DFT results

Formula, Space group, Functional, Atomic volume [A^3/atom]
Po2Te3, P3m1, r2SCAN+rVV10, 35.4
La₃BiPd₄O₁₀, "Pm, No. 6", r²SCAN, 14.1
CsPbSb, "P6₃mc, No. 186", r2SCAN+rVV10, 42.5
Li2SrCaCu2Si2S8, P1, r²SCAN, 20.4